Relaxed structures from a DFT study of Ti on Ge's site at the 90° Shockley partial in Ge (Fd-3m)

They can include metastable forms and reference structures, such as a clean host or a free molecule. Learned potentials proposed many of the starting structures, and made any amorphous part.

The defect in the dipole's cell (Ge575Ti, charge +2), relaxed in r2SCAN:
576
Lattice="19.6782 -19.7375 0.0104 21.9969 19.7375 -0.0297 0 0 16.0607" pbc="T T T"
Ge 20.495 -16.854 0.023
Ge 22.781 -16.023 0.019
Ge 15.731 -13.554 0.016
Ge 22.685 -13.562 0.01
Ge 18.05 -12.733 0.015
Ge 24.967 -12.705 0.005
Ge 11.013 -10.283 0.016
Ge 18.02 -10.262 0.01
Ge 24.935 -10.262 -0.002
Ge 20.341 -9.448 0.004
Ge 20.377 -6.981 0.005
Ge 29.551 -6.259 -0.006
Ge 15.733 -6.153 0.001
Ge 22.702 -6.161 -0.004
Ge 8.615 -6.143 0.012
Ge 29.549 -3.831 -0.009
Ge 36.273 -3.753 0.015
Ge 8.528 -3.667 0.003
Ge 15.838 -3.684 0.002
Ge 22.819 -3.694 -0.002
Ge 31.856 -3.098 0.023
Ge 3.825 -2.88 0.028
Ge 18.21 -2.875 -0.002
Ge 18.535 -0.421 0.007
Ge 38.205 -0.428 0.028
Ge 1.117 0.414 0.048
Ge 7.673 2.915 -0.002
Ge 21.17 2.873 -0.002
Ge 35.51 2.855 0.02
Ge 14.364 3.017 0.014
Ge 30.672 3.582 0.046
Ge 23.519 3.697 -0.003
Ge 37.822 3.713 0
Ge 16.667 3.764 -0.001
Ge 30.673 6.087 0.01
Ge 16.727 6.202 0.003
Ge 23.624 6.162 -0.003
Ge 19.032 7.008 -0.004
Ge 25.967 6.965 0.002
Ge 33.012 6.954 -0.007
Ge 25.992 9.438 -0.001
Ge 19.049 9.46 0.001
Ge 14.455 10.256 0.013
Ge 21.354 10.281 -0.006
Ge 28.324 10.255 0.011
Ge 14.417 12.691 0.04
Ge 21.312 12.744 -0.004
Ge 28.294 12.736 -0.001
Ge 16.696 13.537 0
Ge 23.62 13.562 -0.006
Ge 23.515 16.026 -0.004
Ge 18.859 16.847 0.002
Ge 3.483 -0.415 0.092
Ge 7.948 0.446 0.078
Ge 35.848 0.385 0.051
Ge 31.923 -0.696 0.301
Ge 13.93 0.64 0.274
Ge 11.608 0.646 1.306
Ge 11.046 2.998 1.842
Ge 12.2 -6.081 1.945
Ge 12.235 -3.577 1.877
Ge 34.502 -0.513 1.942
Ge 24.376 0.398 1.923
Ge 8.716 7.06 1.936
Ge 17.035 -16.842 2.032
Ge 19.335 -16.012 2.031
Ge 19.229 -13.55 2.022
Ge 26.121 -13.529 1.998
Ge 14.534 -12.751 2.024
Ge 21.534 -12.731 2.016
Ge 14.517 -10.265 2.013
Ge 21.501 -10.267 2.01
Ge 28.372 -10.254 1.977
Ge 30.688 -9.503 1.996
Ge 9.844 -9.433 2.028
Ge 16.851 -9.444 2.019
Ge 23.806 -9.437 2.007
Ge 30.67 -7.086 2
Ge 16.882 -6.967 2.021
Ge 23.842 -6.978 2.004
Ge 9.846 -6.924 2.015
Ge 19.224 -6.161 2.012
Ge 26.156 -6.161 1.992
Ge 5.031 -3.689 2.04
Ge 19.337 -3.692 2.016
Ge 26.264 -3.7 1.99
Ge 21.686 -2.871 2
Ge 28.587 -2.898 2.014
Ge 35.138 -2.908 2.017
Ge 7.354 -2.828 2.047
Ge 14.68 -2.815 1.986
Ge 29.267 -0.493 1.988
Ge 21.996 -0.415 1.983
Ge 17.498 0.423 2.035
Ge 39.341 0.427 2.006
Ge 31.89 2.716 2.034
Ge 4.26 2.887 2.02
Ge 17.728 2.881 2.011
Ge 24.69 2.855 1.986
Ge 27.093 3.623 1.983
Ge 34.237 3.644 2.012
Ge 20.05 3.704 2.004
Ge 6.509 3.764 1.983
Ge 13.277 3.894 1.994
Ge 27.149 6.111 1.993
Ge 34.202 6.13 2.003
Ge 20.155 6.166 2.004
Ge 13.302 6.3 2.007
Ge 29.509 6.909 2.033
Ge 15.611 7.036 2.008
Ge 22.476 6.991 2
Ge 29.518 9.418 2.015
Ge 15.609 9.467 2.017
Ge 22.506 9.457 2.003
Ge 17.902 10.286 2.005
Ge 24.829 10.275 2.002
Ge 17.854 12.736 2.007
Ge 24.798 12.746 2.004
Ge 20.146 13.56 2.002
Ge 27.119 13.577 2.006
Ge 20.033 16.016 1.998
Ge 22.319 16.848 1.999
Ge 21.994 19.313 2.012
Ge 32.946 -6.254 2.071
Ge 32.903 -3.818 2.107
Ge 15.183 -0.384 2.084
Ge 4.662 0.432 2.097
Ge 7.078 -0.357 2.202
Ti 31.894 0.201 2.569
Ge 11.743 -0.358 3.61
Ge 11.13 -2.765 3.912
Ge 25.444 -0.423 3.942
Ge 27.807 0.329 3.851
Ge 35.802 0.393 3.911
Ge 9.892 3.849 3.863
Ge 9.873 6.273 3.921
Ge 20.505 -16.847 4.039
Ge 22.789 -16.012 4.036
Ge 15.736 -13.561 4.029
Ge 22.686 -13.556 4.024
Ge 18.054 -12.738 4.029
Ge 24.977 -12.73 4.016
Ge 11.009 -10.293 4.034
Ge 18.024 -10.269 4.022
Ge 24.938 -10.281 4.011
Ge 20.344 -9.453 4.017
Ge 27.233 -9.465 3.992
Ge 13.338 -9.42 4.012
Ge 20.38 -6.987 4.014
Ge 27.237 -7.034 4.002
Ge 13.352 -6.918 3.989
Ge 29.549 -6.3 4.008
Ge 22.7 -6.161 4.008
Ge 8.684 -6.055 4.034
Ge 15.714 -6.126 4.026
Ge 29.578 -3.893 4.005
Ge 22.818 -3.699 4.001
Ge 36.291 -3.732 4.022
Ge 15.792 -3.645 4.033
Ge 8.669 -3.534 4.027
Ge 3.797 -2.888 4.037
Ge 18.187 -2.861 4.023
Ge 25.142 -2.876 3.989
Ge 3.463 -0.422 4.045
Ge 38.195 -0.426 3.98
Ge 1.132 0.423 4.025
Ge 20.886 0.415 4.02
Ge 28.222 2.774 4.017
Ge 14.3 2.906 3.979
Ge 21.182 2.873 4.006
Ge 35.506 2.866 4.001
Ge 7.623 3.016 4.016
Ge 16.612 3.71 4.012
Ge 23.533 3.693 3.989
Ge 37.825 3.708 4.007
Ge 16.705 6.166 4.013
Ge 23.637 6.164 4
Ge 33.007 6.939 4.016
Ge 19.014 6.985 4.007
Ge 25.982 6.97 3.993
Ge 12.164 7.066 4.011
Ge 19.039 9.441 4.007
Ge 12.153 9.485 4.014
Ge 26.011 9.454 4.002
Ge 14.461 10.259 4.025
Ge 21.344 10.27 4.009
Ge 28.348 10.289 4.01
Ge 14.432 12.688 4.046
Ge 21.304 12.733 4.009
Ge 28.342 12.789 4.007
Ge 16.702 13.552 4.012
Ge 23.609 13.552 4.008
Ge 23.495 16.014 4.005
Ge 18.879 16.853 4.002
Ge 31.782 -2.91 4.138
Ge 18.513 -0.407 4.08
Ge 14.039 0.445 4.064
Ge 30.679 3.495 4.085
Ge 30.676 6.033 4.054
Ge 8.045 0.627 4.304
Ge 31.094 -0.569 4.853
Ge 10.357 0.634 5.344
Ge 28.826 -0.676 5.821
Ge 10.925 2.976 5.872
Ge 19.324 -16.024 6.048
Ge 19.221 -13.561 6.04
Ge 26.121 -13.511 6.038
Ge 14.554 -12.733 6.035
Ge 21.526 -12.743 6.034
Ge 14.526 -10.255 6.018
Ge 21.487 -10.282 6.029
Ge 28.385 -10.259 5.995
Ge 23.791 -9.463 6.018
Ge 30.687 -9.464 6.029
Ge 9.84 -9.439 6.04
Ge 16.859 -9.442 6.027
Ge 16.891 -6.971 6.022
Ge 23.808 -7.013 6.019
Ge 30.682 -7.042 6.034
Ge 9.844 -6.934 6.038
Ge 19.232 -6.164 6.019
Ge 26.112 -6.216 6.009
Ge 12.192 -6.088 6.012
Ge 26.168 -3.782 6.009
Ge 5.013 -3.71 6.033
Ge 19.349 -3.699 6.017
Ge 12.221 -3.585 5.987
Ge 28.471 -3.063 5.998
Ge 21.696 -2.871 6.008
Ge 35.171 -2.901 6.035
Ge 7.317 -2.822 6.024
Ge 22.015 -0.417 6.01
Ge 34.897 -0.431 6.004
Ge 24.359 0.416 5.968
Ge 39.354 0.421 5.986
Ge 4.267 2.901 6.034
Ge 17.716 2.874 6.021
Ge 24.662 2.871 6.005
Ge 13.237 3.737 5.995
Ge 20.048 3.696 6.01
Ge 27.04 3.667 5.99
Ge 34.318 3.675 6.04
Ge 6.522 3.789 6.045
Ge 27.13 6.141 6.008
Ge 13.271 6.183 6.002
Ge 20.154 6.162 6.014
Ge 34.232 6.151 6.021
Ge 29.486 6.937 6.026
Ge 8.734 7.044 5.954
Ge 15.577 6.99 6.018
Ge 22.479 6.98 6.008
Ge 15.593 9.435 6.028
Ge 22.506 9.448 6.013
Ge 29.509 9.436 6.018
Ge 17.894 10.257 6.011
Ge 24.829 10.261 6.01
Ge 17.858 12.707 6.006
Ge 24.792 12.732 6.011
Ge 20.145 13.556 6.014
Ge 27.11 13.559 6.012
Ge 20.041 16.018 6.012
Ge 22.33 16.85 6.014
Ge 22.034 19.321 6.007
Ge 17.02 -16.851 6.05
Ge 32.972 -6.238 6.06
Ge 32.947 -3.807 6.088
Ge 14.635 -2.814 6.065
Ge 6.798 -0.384 6.135
Ge 4.493 0.43 6.078
Ge 17.329 0.428 6.089
Ge 32.001 2.791 6.141
Ge 14.903 -0.347 6.201
Ge 32.614 0.376 6.494
Ge 10.224 -0.392 7.626
Ge 10.852 -2.803 7.92
Ge 27.878 0.351 7.872
Ge 9.892 3.836 7.912
Ge 15.731 -13.558 8.049
Ge 22.691 -13.557 8.042
Ge 18.05 -12.734 8.048
Ge 24.973 -12.697 8.036
Ge 11.008 -10.292 8.049
Ge 18.017 -10.265 8.041
Ge 24.944 -10.252 8.03
Ge 13.343 -9.45 8.027
Ge 20.338 -9.45 8.035
Ge 27.247 -9.438 8.002
Ge 13.377 -6.962 8.002
Ge 20.369 -6.984 8.035
Ge 27.265 -6.997 8.016
Ge 15.73 -6.156 8.031
Ge 22.692 -6.165 8.026
Ge 29.575 -6.203 8.037
Ge 8.613 -6.142 8.042
Ge 29.61 -3.758 8.044
Ge 36.317 -3.791 8.013
Ge 8.525 -3.667 8.033
Ge 15.837 -3.686 8.031
Ge 22.8 -3.699 8.027
Ge 18.209 -2.877 8.025
Ge 25.128 -2.882 8.013
Ge 18.539 -0.423 8.03
Ge 25.484 -0.43 7.956
Ge 38.326 -0.43 8.018
Ge 20.878 0.416 8.003
Ge 36.022 0.386 7.99
Ge 28.208 2.813 7.981
Ge 7.672 2.915 8.029
Ge 21.169 2.873 8.022
Ge 14.367 3.016 8.043
Ge 23.517 3.696 8.014
Ge 37.825 3.713 8.039
Ge 16.67 3.762 8.026
Ge 30.651 6.09 8.037
Ge 16.73 6.201 8.026
Ge 23.624 6.162 8.021
Ge 9.866 6.258 7.963
Ge 32.998 6.939 8.024
Ge 12.168 7.03 8.003
Ge 19.034 7.007 8.022
Ge 25.967 6.964 8.019
Ge 25.991 9.438 8.024
Ge 12.16 9.451 8.006
Ge 19.05 9.461 8.024
Ge 14.459 10.256 8.033
Ge 21.357 10.278 8.021
Ge 28.324 10.251 8.03
Ge 21.314 12.741 8.022
Ge 28.292 12.734 8.024
Ge 16.718 13.51 8.013
Ge 23.621 13.559 8.022
Ge 23.514 16.024 8.023
Ge 18.89 16.838 8.023
Ge 20.502 -16.851 8.057
Ge 22.787 -16.02 8.051
Ge 31.918 -2.982 8.145
Ge 3.825 -2.881 8.056
Ge 3.488 -0.415 8.125
Ge 1.126 0.415 8.084
Ge 7.944 0.446 8.111
Ge 35.523 2.828 8.05
Ge 30.621 3.59 8.056
Ge 14.429 12.692 8.056
Ge 13.935 0.638 8.303
Ge 32.495 -0.657 8.742
Ge 11.611 0.645 9.334
Ge 34.781 -0.635 9.821
Ge 12.236 -3.576 9.907
Ge 11.048 2.996 9.871
Ge 26.121 -13.531 10.029
Ge 21.532 -12.735 10.047
Ge 14.498 -10.294 10.043
Ge 21.496 -10.273 10.04
Ge 28.374 -10.257 10.006
Ge 16.835 -9.462 10.05
Ge 30.69 -9.509 10.022
Ge 23.8 -9.444 10.037
Ge 30.68 -7.093 10.024
Ge 23.827 -6.988 10.033
Ge 9.845 -6.923 10.045
Ge 19.214 -6.169 10.043
Ge 26.136 -6.176 10.022
Ge 12.199 -6.08 9.975
Ge 19.325 -3.698 10.047
Ge 26.226 -3.72 10.022
Ge 35.217 -3.026 10.044
Ge 21.67 -2.875 10.031
Ge 14.682 -2.814 10.017
Ge 28.767 -0.458 9.973
Ge 21.964 -0.416 10.02
Ge 24.326 0.408 9.969
Ge 39.354 0.42 10.049
Ge 17.733 2.882 10.041
Ge 24.664 2.862 10.019
Ge 34.168 3.533 10.039
Ge 27.056 3.646 10.014
Ge 20.056 3.703 10.035
Ge 6.51 3.762 10.014
Ge 13.28 3.892 10.023
Ge 27.135 6.128 10.025
Ge 34.156 6.056 10.028
Ge 20.156 6.167 10.034
Ge 13.305 6.296 10.034
Ge 15.615 7.029 10.032
Ge 22.479 6.988 10.031
Ge 8.716 7.058 9.965
Ge 29.51 9.43 10.042
Ge 15.615 9.458 10.036
Ge 22.506 9.456 10.035
Ge 17.908 10.28 10.034
Ge 24.829 10.271 10.033
Ge 17.863 12.727 10.036
Ge 24.795 12.743 10.036
Ge 20.153 13.555 10.033
Ge 27.117 13.573 10.035
Ge 20.043 16.01 10.03
Ge 22.326 16.846 10.032
Ge 17.04 -16.85 10.065
Ge 19.337 -16.016 10.064
Ge 19.227 -13.555 10.053
Ge 14.5 -12.791 10.053
Ge 9.84 -9.432 10.057
Ge 16.871 -6.98 10.051
Ge 32.969 -6.301 10.105
Ge 32.955 -3.882 10.137
Ge 5.027 -3.692 10.071
Ge 28.536 -2.923 10.051
Ge 7.351 -2.829 10.078
Ge 15.191 -0.384 10.115
Ge 4.654 0.429 10.136
Ge 17.509 0.422 10.066
Ge 31.703 2.769 10.129
Ge 4.261 2.885 10.052
Ge 29.493 6.928 10.059
Ge 22.002 19.311 10.052
Ge 7.072 -0.359 10.236
Ge 31.048 0.367 10.37
Ge 11.746 -0.358 11.638
Ge 11.131 -2.764 11.941
Ge 35.745 0.351 11.924
Ge 9.892 3.845 11.892
Ge 9.873 6.268 11.949
Ge 24.973 -12.737 12.046
Ge 24.931 -10.29 12.04
Ge 20.336 -9.461 12.046
Ge 27.225 -9.478 12.02
Ge 13.334 -9.424 12.041
Ge 27.223 -7.05 12.027
Ge 20.371 -6.995 12.044
Ge 13.351 -6.92 12.018
Ge 29.534 -6.328 12.022
Ge 22.689 -6.168 12.038
Ge 29.555 -3.924 12.028
Ge 22.797 -3.707 12.034
Ge 25.115 -2.887 12.023
Ge 25.352 -0.427 12.009
Ge 38.155 -0.437 12.003
Ge 27.663 0.375 11.973
Ge 35.481 2.827 12.023
Ge 14.302 2.907 12.009
Ge 21.181 2.874 12.045
Ge 7.623 3.012 12.047
Ge 16.615 3.711 12.042
Ge 23.532 3.694 12.036
Ge 37.803 3.688 12.028
Ge 16.706 6.167 12.044
Ge 23.635 6.165 12.038
Ge 32.997 6.932 12.043
Ge 19.015 6.986 12.041
Ge 25.98 6.971 12.037
Ge 12.164 7.057 12.038
Ge 19.038 9.444 12.044
Ge 12.154 9.474 12.039
Ge 26.01 9.455 12.039
Ge 21.344 10.269 12.043
Ge 28.346 10.292 12.045
Ge 21.301 12.733 12.046
Ge 28.34 12.791 12.039
Ge 23.608 13.551 12.043
Ge 23.491 16.013 12.043
Ge 18.891 16.847 12.038
Ge 20.502 -16.852 12.072
Ge 22.787 -16.017 12.068
Ge 15.72 -13.579 12.055
Ge 22.682 -13.562 12.055
Ge 18.041 -12.75 12.056
Ge 11.006 -10.297 12.059
Ge 18.015 -10.28 12.052
Ge 8.683 -6.054 12.063
Ge 15.713 -6.128 12.057
Ge 36.324 -3.774 12.077
Ge 15.792 -3.646 12.065
Ge 8.669 -3.533 12.057
Ge 31.787 -3.033 12.136
Ge 3.794 -2.891 12.072
Ge 18.186 -2.862 12.058
Ge 3.45 -0.426 12.088
Ge 18.515 -0.406 12.121
Ge 1.112 0.416 12.078
Ge 14.043 0.445 12.093
Ge 20.89 0.416 12.072
Ge 28.165 2.809 12.059
Ge 30.644 6.09 12.099
Ge 14.471 10.223 12.053
Ge 14.452 12.641 12.074
Ge 16.716 13.519 12.056
Ge 30.598 3.589 12.157
Ge 8.046 0.624 12.335
Ge 31.191 -0.684 12.599
Ge 10.36 0.633 13.373
Ge 28.933 -0.659 13.769
Ge 10.926 2.975 13.902
Ge 14.525 -10.257 14.046
Ge 28.378 -10.271 14.022
Ge 23.788 -9.465 14.046
Ge 30.671 -7.067 14.05
Ge 23.808 -7.012 14.046
Ge 26.111 -6.213 14.033
Ge 12.192 -6.086 14.041
Ge 26.172 -3.773 14.032
Ge 12.222 -3.585 14.017
Ge 28.474 -3.04 14.006
Ge 21.696 -2.872 14.049
Ge 39.271 0.405 14.041
Ge 13.238 3.737 14.026
Ge 20.047 3.697 14.047
Ge 34.226 6.149 14.047
Ge 13.271 6.182 14.034
Ge 20.152 6.163 14.049
Ge 8.731 7.035 13.983
Ge 22.477 6.981 14.045
Ge 22.505 9.449 14.048
Ge 24.829 10.261 14.047
Ge 24.791 12.733 14.046
Ge 27.111 13.558 14.046
Ge 17.004 -16.859 14.075
Ge 19.312 -16.032 14.075
Ge 19.214 -13.567 14.068
Ge 26.118 -13.517 14.068
Ge 14.549 -12.737 14.061
Ge 21.521 -12.748 14.063
Ge 21.484 -10.285 14.057
Ge 30.682 -9.484 14.053
Ge 9.841 -9.437 14.068
Ge 16.857 -9.444 14.056
Ge 16.89 -6.973 14.053
Ge 9.845 -6.933 14.066
Ge 32.975 -6.307 14.077
Ge 19.232 -6.165 14.052
Ge 32.945 -3.895 14.077
Ge 5.014 -3.711 14.066
Ge 19.348 -3.7 14.053
Ge 35.148 -2.929 14.06
Ge 7.318 -2.823 14.055
Ge 14.635 -2.813 14.097
Ge 34.854 -0.464 14.052
Ge 22.022 -0.418 14.072
Ge 4.494 0.427 14.11
Ge 17.327 0.43 14.125
Ge 24.371 0.413 14.065
Ge 31.979 2.815 14.131
Ge 4.266 2.897 14.065
Ge 17.715 2.876 14.056
Ge 24.664 2.87 14.056
Ge 27.042 3.665 14.067
Ge 34.306 3.673 14.057
Ge 6.521 3.785 14.075
Ge 27.13 6.142 14.057
Ge 15.578 6.986 14.054
Ge 29.478 6.96 14.082
Ge 15.594 9.428 14.068
Ge 29.505 9.45 14.061
Ge 17.892 10.257 14.055
Ge 17.854 12.708 14.062
Ge 20.14 13.56 14.053
Ge 20.034 16.024 14.058
Ge 22.323 16.851 14.055
Ge 21.982 19.318 14.055
Ge 6.799 -0.386 14.166
Ge 14.901 -0.346 14.233
Ge 32.541 0.385 14.258
Ge 10.227 -0.392 15.655
Ge 10.853 -2.803 15.95
Ge 9.893 3.836 15.942
Ge 27.236 -9.457 16.031
Ge 13.379 -6.957 16.031
Ge 27.243 -7.021 16.041
Ge 25.152 -2.872 16.045
Ge 25.614 -0.435 16.006
Ge 28.101 0.282 15.972
Ge 20.872 0.417 16.047
Ge 28.268 2.773 16.026
Ge 9.865 6.258 15.994
Ge 12.166 7.031 16.035
Ge 12.156 9.452 16.04
Ge 13.349 -9.443 16.056
